Calculated properties

amorphous oxide with a metal composition of In:Ga:Zn = 10:1:1, In atom (bonded to 5 O; 3.96 Å from the defect) at an O vacancy (charge 0; the missing O was bonded to 3 In and 1 Zn; nearest metals In at 2.1 Å, In at 2.1 Å, Zn at 2.6 Å, In at 2.9 Å and Zn at 3.7 Å)
functional: r²SCAN
remark: not checked against measurements; a learned potential made the glass; with the core hole its sign may differ
initial-state contribution to the In 1s binding energy shift from the average over In atoms in the defect-free film: 0.11 eV
initial-state contribution to the In 1s binding energy shift, referenced to the same atom with no defect present: 0.13 eV

the reaction Rh(acac)(CO)2* → Rh(acac)(CO)* + CO* on Rh(100), acac: acetylacetonate
functional: r²SCAN+rVV10//rev-vdW-DF2
remark: the same calculation in rev-vdW-DF2 missed its lab check
E$_{a}$ from the adsorbed reactant: 0.20 eV
transition-state energy referenced to the vapour-phase reactant: -4.67 eV

the gas-phase dissociative ionization e⁻ + Cr(OAc)3 → Cr(OAc)2 + OAc⁺ (rearranged) + 2 e⁻
functional: ωB97M-V//ωB97X-D3(BJ)
remark: not checked against measurements
E$_{th}$ (thermochemical, 0 K): 11.23 eV

amorphous oxide with a metal composition of In:Ga:Zn = 2:3:1, Ga atom (neighbours O at 1.88, 1.91, 1.98 and 2.06 Å; H at 1.70 Å; nearest metal Ga at 3.25 Å; 1.7 Å from the defect) at interstitial H (charge -1; as H on metal; nearest metals Ga at 1.7 Å, In at 2.2 Å, Ga at 2.8 Å, Zn at 2.9 Å and In at 3.0 Å)
functional: r²SCAN
remark: such values missed their lab check; a learned potential made the glass; usually not the lowest form at this charge; includes a lasting rearrangement of the glass
quadrupole interaction constant C_Q of the ⁷¹Ga nucleus: -17.3 MHz
η (EFG): 0.40

Mo in place of one Ti atom 0.2 Å below the Si/Ti-terminated Ti5Si3(0001) surface
functional: r²SCAN+rVV10 on rescaled rev-vdW-DF2 geometries
remark: the same calculation in rev-vdW-DF2 missed its lab check on pure metals; the slab may have a lower magnetic state
substitution energy of Mo for Ti relative to bulk Mo and bulk Ti: 0.64 eV
E$_{seg}$ (vs. equivalent site 5.1 Å deep, negative when this site is preferred): -0.17 eV

amorphous oxide with a metal composition of In:Ga:Zn = 1:1:4, Zn atom (neighbours O at 1.88, 2.08 and 2.11 Å; H at 1.63 Å; nearest metal Ga at 2.66 Å; 1.35 Å from the defect) at an O vacancy holding one H (charge -1; as H on metal; the missing O was bonded to 2 Ga and 2 Zn; nearest metals Zn at 1.3 Å, Ga at 1.9 Å, Ga at 2.4 Å, Zn at 2.5 Å and Zn at 2.9 Å)
functional: r²SCAN
remark: not checked against measurements; a learned potential made the glass; metals trap two of the electrons, and in HSE06 such forms are almost never as stable as charge +1; without the cell's charged background, about 0.2 eV higher per unit of positive charge; with the core hole its sign may differ
initial-state contribution to the Zn 1s binding energy shift from the average over Zn atoms in the defect-free film: 0.93 eV
initial-state contribution to the Zn 1s binding energy shift, referenced to the same atom with no defect present: 0.82 eV

amorphous indium-zinc oxide (1:3 In:Zn), O atom (bonded to 4 Zn; 2.62 Å from the defect) at interstitial H (charge -1; as H on metal; nearest metals Zn at 1.6 Å, Zn at 1.7 Å, Zn at 2.0 Å, Zn at 2.6 Å and Zn at 3.4 Å)
functional: HSE06 on r²SCAN geometries
remark: such values missed their lab check; a learned potential made the glass; usually not the lowest form at this charge; the sign means little, as η is near 1
NQCC C_Q for ¹⁷O: -2.12 MHz

Mo(110) (clean surface), surface Mo atom (bonded to 10 Mo, and to Al of the adsorbate; 0.1 Å below the adsorbate-free surface's top heavy atom) beside the adsorbed product of the step AlHMe2 → AlMe2* + H*, at a coverage of 0.89/nm²
functional: r²SCAN on r²SCAN+rVV10 geometries
remark: the product may have lower forms
Mo Bader charge (ground state): -0.37 e
Q$_{Bader}$ of Mo (final state, incl. core-hole charge): -0.81 e